Computed values

formula  symmetry  system  theory  remark  result
gaseous Mo(NtBu)2(NMe2)  -  name: bis(tert-butylimido)(dimethylamido)molybdenum  ωB97X-D3(BJ)  -  shortest center-to-ligand Mo-N distance 1.735 angstrom; longest center-to-ligand Mo–N distance 1.952 angstrom; smallest N–Mo–N valence angle 116 deg; largest N–Mo–N bond angle 117 deg
Ir self-adatom on fcc Ir(331)  -  unreconstructed surface  r²SCAN  not checked against measurements; may include the magnetism of the slab's underside; uses lower magnetic states in which it wasn't relaxed  ν0 along [-110] from the Vineyard formula 1.0 THz; imaginary frequency at the top of the migration barrier along [-110], given as a positive number 2.0 THz
RuCl2(CO)3_ads on ruthenium (0001)  -  -  optB88-vdW//rev-vdW-DF2  the same calculation in rev-vdW-DF2 missed its lab check on binding energies; some starts fell apart, so it may be short-lived  ΔG of adsorption at 200 °C and a pressure of 10 Pa, harmonic adsorbate model -3.40 eV; ΔG of adsorption at 300 °C and a pressure of 10 Pa, harmonic adsorbate model -3.12 eV; ΔG of adsorption at 400 °C and a pressure of 10 Pa, harmonic adsorbate model -2.84 eV
clean ruthenium (10-10) versus OH-terminated amorphous HfO2 (6.7 OH/nm²)  -  initial uptake of MoO2Cl2 with no inhibitor, precursor gas at 10 Pa  transition-state theory on optB88-vdW//r²SCAN+rVV10 (no better than guessing on published processes)  r2SCAN+rVV10 missed its lab check on sticking probabilities; first steps on ideal surfaces, not a film's selectivity; one patch of a glass that a learned potential made; this approach missed its lab check on selectivity; uptake on Ru(10-10) may be too high  log10[uptake rate on Ru(10-10) / uptake rate on HfO2] at 250 °C 0.0; log10[uptake rate on Ru(10-10) / uptake rate on HfO2] at 400 °C 0.0; log10[uptake rate on Ru(10-10) / uptake rate on HfO2] at 550 °C 0.1
gas-phase reaction [Ba(OEt)2]2 → 2 Ba(OEt)2  -  -  CCSD(T)//PBE0-D3(BJ)  not checked against measurements  enthalpy of dissociation at 298 K 215.5 kJ/mol
HfSiO4 glass  -  reaction Si-O + H2O → Si-OH + H-O of one molecule with one Si-O bond, at a typical Si–O–Si linkage of 133°, breaking bond 1.62 Å, target Si bonded to 4 O, leaving O to 2 Si  r²SCAN+rVV10  a learned potential made the glass  ΔZPE of the pre-reaction complex (vs. free molecule + bare glass) 0.09 eV; ZPE of the transition state minus that of the free gas and the empty glass 0.02 eV
the aqueous cleavage of the Si-Si bond of Si(OSiH3)(SiH3)2-SiH3 (a cluster model of silicon under its native oxide) by OH⁻  -  3 further explicit waters, etchant at 1 mol/L, associative path  r²SCAN-D4/SMD//B3LYP-D4  this method missed its lab check; in ωB97M-V/SMD it lies below a neighboring minimum, so is no barrier from that side  first transition-state free energy with respect to infinitely separated reactants (silicon–oxygen bond formation and hydrogen transfer, 25 °C) 28.8 kJ/mol; free energy of the H-transfer transition state TS3 relative to the isolated reactants at 25 °C 2.9 kJ/mol
gas-phase reaction Si(NH2)2(NMe2)2 → Si(NH2)(NMe2)2 + NH2  -  -  a collision-limit estimate on CCSD(T)//PBE0-D3(BJ)  not checked against measurements  common logarithm of an upper bound on the high-pressure-limit rate constant in s⁻¹ at 200 °C -31.3; common logarithm of an upper bound on the high-pressure-limit rate constant in s⁻¹ at 300 °C -22.4; common logarithm of an upper bound on the high-pressure-limit rate constant in s⁻¹ at 400 °C -16.1
reaction of NiCl* with H* forming Ni* and HCl* on Ni(111)  -  -  r²SCAN+rVV10//rev-vdW-DF2  this method puts whole depositions too far uphill  reaction energy at infinite separation of the adsorbed species 1.94 eV
ZrO2, polar orthorhombic phase (Pca21)  -  (001) thin film, -3% epitaxial strain, lowest unconstrained path found for ferroelectric switching of 32 f.u.  HSE06 on r²SCAN+rVV10 geometries  -  computed band gap Eg (at the transition state) 5.4 eV
2H-MoS2 (P63/mmc) with 6.25% of the S atoms replaced by Br (2.3×10²¹ cm⁻³)  -  ordered uncharged dopants in a bulk layered crystal, r2SCAN+rVV10-optimized lattice of the undoped material, spin-orbit effects ignored  HSE06 on r²SCAN+rVV10 geometries  not checked against measurements  VBM energy of the doped crystal relative to the pristine VBM, after alignment at the host cores -0.041 eV; unfolded spectral weight of the valence band maximum 96 %; atom-projected weight of Br at the valence band edge EV 0.4 %; Ev(minority spin) − Ev(majority spin) 0.104 eV
Y-doped wurtzite AlN with Y on 8.33% of cation sites  -  (0001)-oriented film at -2% biaxial strain, single Al44Y4N48 special quasirandom structure  DFT-LDA  not checked against measurements  a 3.086 angstrom; cell parameter c 5.059 angstrom
amorphous SiO2 with a surface OH density of 4.1 nm⁻²  -  etch step (*O)SiF3 + FNO(g) → *ONO + SiF4(g) (FNO breaking the last Si-O back bond; once the site has reacted with 2 HF), initial d(Si-F) = 1.56, 1.57, 1.57 Å and d(Si-O) = 1.60 Å at the reacting Si, 1.60 Å bond broken, cell area 1.45 nm²  r²SCAN+rVV10  not checked against measurements; one patch of a glass that a learned potential made; one site of one small amorphous model; the surface is metastable, as it has a lower form  adsorption energy of the pre-reaction complex (negative if exothermic) -0.45 eV; overall reaction energy (isolated reactants to isolated products) 0.03 eV; ΔE (separated reactants → adsorbed products) -0.20 eV; desorption energy of the gas-phase product 0.23 eV
gas-phase dissociation TiCpCl3⁺ → TiCpCl2⁺ + Cl  -  -  ωB97M-V//ωB97X-D3(BJ)  not checked against measurements  0 K dissociation energy 1.96 eV
gas-phase reaction cyclo[CH(CH(CH3)2)CH2CH2CH(CH3)CH2CH2] → cyclo[CH(CH(CH3)2)CH2CH2CH(CH3)CHCH] + H2  -  -  RPBE//PBE0-D3(BJ)  not checked against measurements  298 K enthalpy of reaction 86.7 kJ/mol
HfPtGa  P-62c  after r2SCAN structural relaxation  HSE  -  (ρ₀λ)_a, constant mean free path 88.7 ×10⁻¹⁶ Ω m²; c-axis ρ₀λ figure of merit in the constant-mean-free-path approximation 23.9 ×10⁻¹⁶ Ω m²; resistivity-mean free path product ρλ in the constant-λ approximation (from the orientationally averaged conductivity) 46.6 ×10⁻¹⁶ Ω m²